Computed values

* MnCo2Ge (#225), (001) biaxial strain, ε = -0.8%: hybrid DFT (HSE06) net magnetization 1.32 μB per atom; vs measured: unstrained MnCo2Ge (Fm-3m): saturation moment per atom = 1.27 μB (low temperature compared to Tc, SQUID magnetometry)
* Fe6GaTl (#123), (001) biaxial strain, ε = +0.75%: DFT (r2SCAN) net magnetization 1.91 μB per atom